First-principles data

Formula, Space group, Case, Method, Result
(10-10) AlZnNi4Hf2 surface, "P-3m1, #164", 10.5 Å thick film, r2SCAN, surface energy 2.59 J/m²
MoHfO5, "C2/c, #15", -, r²SCAN+D3(BJ), mean electron effective mass 1.34 electron masses